- NbS2 in P-3m1, No. 164: LDA volume per atom 17.7 A^3/atom
- WTeMoO9 in P3m1, No. 156, under +3% shear between [0001] and [1-100]: CHGNet 0.3.0 (machine-learned potential) E(ε) − E(0) 6.985 meV atom⁻¹, σ_shear 5.176 GPa
- alpha-Co in P63/mmc, No. 194: CHGNet 0.3.0 (machine-learned potential) C44 17.27 GPa, Poisson's ratio ν_H in the Hill approximation 0.350, longitudinal wave velocity of the polycrystalline aggregate 4.031 km/s, transverse wave speed c_T in a polycrystalline solid 1.936 km/s, Debye temperature from elastic wave velocities 292.4 K [observed: C44 75.5 GPa (hcp, single crystal, 298 K), Poisson's ratio 0.32 (α (hexagonal)), longitudinal speed of sound 5.88 km/s (293 K), transverse speed of sound 3.1 km/s (293 K), Debye temperature 452 K (hcp, 0 K, calorimetric)]
- K2PO3F in Pnma, No. 62, ε_[100] = +2.4%, uniaxial: r2SCAN CBM effective mass 0.53 mₑ
- HgAc4LiGe2 in R-3m, No. 166, ε_[0001] = +3%, uniaxial: PBEsol volume per atom 29.8 A^3/atom
- MoSeTe in R3m, No. 160, under +6.75% shear between [1-100] and [11-20]: vdW-DF2 (remark: without LO-TO splitting) highest optical phonon frequency at Γ 279 cm⁻¹
- AgCuNi2 in F-43m, No. 216: MACE-MPA-0 (machine-learned potential) lowest q = 0 optical phonon frequency ν_opt (minus sign if imaginary) 142.5 cm⁻¹
- AgRuNb2 in P4/mmm, No. 123: r²SCAN+rVV10 N(E) within ~0.2 eV of E_F 0.919 states/eV per atom, average v_F 3.960 10⁵ m/s
- GaMnNi2 in Fm-3m, No. 225, ε_[111] = +0.75%, uniaxial: PBE N(E) within ~0.2 eV of E_F 0.678 states/eV per atom, average v_F 4.235 10⁵ m/s, near-E_F spin polarization -33.22 %, maximum local spin moment 3.228 μB [observed: unstrained GaMnNi2 (L2_1, Fm-3m): ordered moment 2.74 μB (for Mn, extrapolated to 0 K, polarised neutron scattering)]
- Ba2H3NO6 in P-62m, No. 189, uniaxial [0001] strain of +2%, laterally clamped: r2SCAN CBM effective mass 3.63 mₑ
- ZrHfCr2N4 in Cmmm, No. 65, (001) biaxial strain, ε = -4.5%: PBE unit-cell parameter a 5.986 Å, b 8.381 Å, lattice constant c 3.216 Å, D_calc 8.845 g/cm³, mean distance to the closest neighbouring atom 2.093 Å, smallest first-neighbour distance of zirconium 2.106 Å
- Ba4Zr3SnO12 in P4/mmm: rigid-ion Morse (force field) volume per atom 14.6 A^3/atom